Simulation summary

At the ωB97M-V//ωB97X-D3(BJ) level, the AlCl2 + HCl abstraction channel of the gas-phase H + AlCl3 reaction shows an Eckart tunnelling factor κ at 100 °C for the highest TS of 1.3, an Eckart tunnelling factor κ at 200 °C for the highest TS of 1.2, an Eckart tunnelling factor κ at 300 °C for the highest TS of 1.1 and an Eckart tunnelling factor κ at 400 °C for the highest TS of 1.1.

At the ωB97M-V//ωB97X-D3(BJ) level, the gas-phase ligand exchange Cu(Me-amd) + Al(CH3)3 → Cu(CH3) + Al(Me-amd)(CH3)2 (Me-amd: N,N'-dimethylacetamidinate) shows an Eckart tunnelling factor κ at 100 °C for the highest TS of 1, an Eckart tunnelling factor κ at 200 °C for the highest TS of 1, an Eckart tunnelling factor κ at 300 °C for the highest TS of 1 and an Eckart tunnelling factor κ at 400 °C for the highest TS of 1.

At the ωB97M-V//ωB97X-D3(BJ) level, the gas-phase reaction Ru(dmbd)(CO)2 + Si(OH)(NH2)3 → RuH(OSi(NH2)3)(dmbd)(CO)2 (second reactant: a molecular model of a silanol on nitride; surface modeled: silicon nitride; dmbd: 2,3-dimethylbutadiene) shows an Eckart tunnelling factor κ at 100 °C for the highest TS of 2.9, an Eckart tunnelling factor κ at 200 °C for the highest TS of 1.9, an Eckart tunnelling factor κ at 300 °C for the highest TS of 1.5 and an Eckart tunnelling factor κ at 400 °C for the highest TS of 1.3.

At the ωB97M-V//ωB97X-D3(BJ) level, the gas-phase reaction HfCp2Cl2 + Si(O)(OSiH3)2 → Hf(OSi(OSiH3)2(cyclo[CHCHCHCHCH]))CpCl2 (second reactant: a molecular model of a silanone, which is an Si=O; surface modeled: silica) shows an Eckart tunnelling factor κ at 100 °C for the highest TS of 1, an Eckart tunnelling factor κ at 200 °C for the highest TS of 1, an Eckart tunnelling factor κ at 300 °C for the highest TS of 1 and an Eckart tunnelling factor κ at 400 °C for the highest TS of 1.

According to ωB97M-V//ωB97X-D3(BJ), the homogeneous gas reaction AlH(CH3)2 + OH → AlH(CH2)(CH3) + H2O (abstraction route) has an Eckart tunnelling factor κ at 100 °C for the highest TS of 1, an Eckart tunnelling factor κ at 200 °C for the highest TS of 1, an Eckart tunnelling factor κ at 300 °C for the highest TS of 1 and an Eckart tunnelling factor κ at 400 °C for the highest TS of 1.

At the ωB97M-V//ωB97X-D3(BJ) level, the gas-phase reaction CoCp(CO)2 + SiCl(OSiH3)3 → CoCl(CO)2 + Si(OSiH3)3(cyclo[CHCHCHCHCH]) (second reactant: a molecular model of a chloride; surface modeled: silica) shows an Eckart tunnelling correction κ (triplet path, highest transition state, 100 °C) of 1, an Eckart tunnelling correction κ (triplet path, highest transition state, 200 °C) of 1, an Eckart tunnelling correction κ (triplet path, highest transition state, 300 °C) of 1 and an Eckart tunnelling correction κ (triplet path, highest transition state, 400 °C) of 1.

At the ωB97M-V//ωB97X-D3(BJ) level, the vapor-phase conversion of SnCl4 and BH3 into SnHCl3 and BH2Cl by exchange of ligands shows an Eckart tunnelling factor κ at 100 °C for the highest TS of 1, an Eckart tunnelling factor κ at 200 °C for the highest TS of 1, an Eckart tunnelling factor κ at 300 °C for the highest TS of 1 and an Eckart tunnelling factor κ at 400 °C for the highest TS of 1.

At the ωB97M-V//ωB97X-D3(BJ) level, the homogeneous gas reaction MoF5 + CH3 → MoF4 + CH3F (abstraction route) shows an Eckart tunnelling factor κ at 100 °C for the highest TS of 1.5, an Eckart tunnelling factor κ at 200 °C for the highest TS of 1.3, an Eckart tunnelling factor κ at 300 °C for the highest TS of 1.2 and an Eckart tunnelling factor κ at 400 °C for the highest TS of 1.1.